Q: What does PBEsol on HSE06 geometries give for a Na dopant on a Mg site next to a B dopant on a Mg site in rock-salt magnesium oxide (charge -1, spin 1/2, about Cs symmetry, nucleus: Mg with 6 O at 2.05 to 2.13 Å and 1 B at 2.53 Å, 2.53 Å from the atom with the most spin, mean of 2 alike)?
A: The quadrupole coupling eQVzz/h of ²⁵Mg is -1.21 MHz and the net spin on the atom (in its Voronoi cell) is 0.009 electrons.